| compound | symmetry | method | computed VBM–CBM gap [eV] |
|---|---|---|---|
| tetragonal CdInGaSe$_4$ | I$\bar{4}$ | LDA (VWN) | 0.99 |